First-principles data

PBEsol ΔSCF on r2SCAN geometries run on wurtzite BeO, substitutional B impurity at the Be site (B(Be)), charge -3, atom: Be with 3 O at 1.62 to 1.70 Å, 1 B at 1.77 Å and 2 Be at 2.12 to 2.28 Å, 1.8 Å from the defect (remark: such values missed their lab check, which had only other elements) finished: core-level Be 1s binding-energy shift (relative to the perfect crystal) = -3.03 eV